formula	space group	functional	compression modulus [GPa]
Ni$_{2}$CoS$_{6}$	#61	r2SCAN	99
RbPoO$_{3}$	#221	r2SCAN	125